cubic perovskite CaTiO3 | r²SCAN | formation energy per atom: -3.38 eV/atom [measured: CaTiO3 (Pnma): formation enthalpy -1660.6 kJ/mol (298 K)]
hexagonal La3Rh6Ir3SiB5 (P-62m) | r²SCAN | ρ: 10.91 g/cm3 | energy above the convex hull of competing phases: 99 meV atom⁻¹ | cohesive energy of the solid: 6.36 eV/atom | DOS at the Fermi level: 0.36 per eV per atom
orthorhombic Lu2Sc4SiS5 (Cmcm), (310)-oriented surface | r²SCAN | work function: 3.32 eV
rhombohedral NaY2Hf4C2N5 (R-3m) | PBEsol | ρ: 9.26 g/cm3 | energy above the convex hull of competing phases: 110 meV atom⁻¹